[RPBE] defect-free Si-O bonding site near the interface of an a-SiO2 film on a-InGaZnO4 (model 2), 2.1 Å into the amorphous SiO2 from interface 1, total charge 0, reaction: Si-O + H2O → Si-OH + H-O (remark: one path at one site in one model; may include a change elsewhere in the stack; not checked against measurements): initial-state energy relative to the isolated neutral site and gas-phase H2O = 0.60 eV, E_TS relative to neutral site + H2O(g) = 2.07 eV, energy of the final state with respect to the neutral site plus free H2O = 1.05 eV
[HISS] O vacancy close to the Si(001)/Si4O5N2 interface, 1.9 Å into the amorphous Si4O5N2 from interface 1, total charge 0, reaction: among the atoms of Si-Si + H2O, a step that breaks Si-Si and O-H and forms Si-H and Si-H (remark: one path at one site in one model; not checked against measurements): initial-state energy relative to the isolated neutral site and gas-phase H2O = 0.72 eV, energy of the final state with respect to the neutral site plus free H2O = 0.98 eV